We ran PBEsol ΔSCF on r2SCAN+rVV10 geometries on a surface O atom (bonded to Si, and to Hf of the adsorbate; 0.3 Å below the adsorbate-free surface's top heavy atom) beside the adsorbed product of the step O-Hf(NEt2)3* + H2O → O-Hf(NEt2)2(OH)* + HNEt2 (earlier: Hf(NEt2)4 binds at O-H and loses NEt2 as HNEt2) on α-cristobalite SiO2(101) surface with 4.9 single silanol groups per nm² (coverage = 0.61/nm2) (remark: its lab check passed, but had no case like this; the product may have lower forms) and found that its core-level O 1s binding energy (from the vacuum level of the adsorbate-free surface, calibrated to one measured line) is 536.42 eV and its core-level O 1s binding-energy shift (relative to the substrate's own line) is -1.53 eV.